{"compound": "Ti3CoPd2Ge3", "space_group": "Amm2", "system": "+1% biaxial strain in the (001) plane, other dimensions held", "method": "PET-OMat-S (machine-learned potential)", "E_strained − E_unstrained [meV atom⁻¹]": 3.109, "mean in-plane stress σ_∥ (positive = tensile) [GPa]": 3.207}
{"compound": "Ga2STe2", "space_group": "C2/m", "system": "+2.4% shear strain between [001] and [010]", "method": "r²SCAN+D3(BJ)", "directionally averaged hole effective mass (harmonic mean) [mₑ]": 0.406, "E_strained − E_unstrained [meV atom⁻¹]": 0.479, "τ_shear [GPa]": 0.212}
{"compound": "GdYSb2", "space_group": "R-3m", "method": "PET-OMat-S (machine-learned potential)", "elastic tensor component C44 [GPa]": 44.45, "Poisson's ratio ν_H in the Hill approximation": 0.269, "v_L (polycrystal) [km s⁻¹]": 3.778, "S-wave velocity of the polycrystalline material [km s⁻¹]": 2.124, "Debye temperature derived from elastic moduli [K]": 225.4}
{"compound": "HfTi2SiO8", "space_group": "Pmmn", "method": "TPSS", "directionally averaged hole effective mass (harmonic mean) [mₑ]": 2.107}
{"compound": "Hf2CoIn", "space_group": "P4/mmm", "system": "no spin", "method": "r²SCAN-L", "average DOS within approximately ±0.4 eV of the Fermi level [states/eV per atom]": 1.050}
{"compound": "GdIn4", "space_group": "P21/m", "method": "DFT (PBEsol)", "formation enthalpy [eV per atom]": -0.35}
{"compound": "Mg3Y3Au2Cu", "space_group": "P-62m", "system": "+1.2% biaxial strain in the (11-20) plane", "method": "PET-OMat-S (machine-learned potential)", "E_strained − E_unstrained [meV atom⁻¹]": 1.397, "mean in-plane stress σ_∥ (positive = tensile) [GPa]": 0.836}
{"compound": "ordered Sn0.5Ge0.5Se", "space_group": "Pmn21", "system": "+1% uniaxial strain along [100]", "method": "r²SCAN+rVV10", "longest Sn–neighbour distance in the first coordination sphere [Å]": 2.759, "mean strain normal to the load axis [%]": -0.410}
{"compound": "Mg4CuGa", "space_group": "I422", "system": "+2.4% biaxial strain in the (110) plane", "method": "DFT (PBEsol)", "remark": "doubtful", "E_strained − E_unstrained [meV atom⁻¹]": 6.515}
{"compound": "ordered Hg0.6Cd0.4Se", "space_group": "R-3m", "method": "DFT (r2SCAN)", "formation enthalpy [eV per atom]": -0.30}
{"compound": "CsICl6", "space_group": "R-3", "method": "DFT (r2SCAN)", "remark": "doubtful", "electron effective mass [mₑ]": 1.32}
{"compound": "MgGa2SnN4", "space_group": "Pmm2", "system": "-2.4% uniaxial strain along [010]", "method": "hybrid DFT (HSE06)", "calculated band gap [eV]": 1.76}
{"compound": "Mn2FePdNi2", "space_group": "P3m1", "method": "SOGGA", "magnetization M [μB per atom]": 1.81}
{"compound": "Ta2PdPtGe2", "space_group": "Pmc21", "method": "MACE-MPA-0 (machine-learned potential)", "Voigt–Reuss–Hill shear modulus [GPa]": 55.08, "isotropic Young's modulus in the Voigt–Reuss–Hill (VRH) scheme [GPa]": 151.4, "Poisson's ratio ν_H in the Hill approximation": 0.374, "v_L (polycrystal) [km s⁻¹]": 4.414, "S-wave velocity of the polycrystalline material [km s⁻¹]": 1.980, "Debye temperature derived from elastic moduli [K]": 264.3}
{"compound": "Tl2SCl4Br2", "space_group": "I4/mmm", "method": "DFT (PBEsol)", "lowest ω_opt(Γ) (< 0 if imaginary) [1/cm]": 15.41, "mean electronic dielectric constant ε_∞": 5.788, "n_∞ (orientational average)": 2.406}
{"compound": "IrNi3Cu4", "space_group": "I4/mmm", "system": "at 15 GPa", "method": "DFT-LDA", "calculated band gap [eV]": 0.00}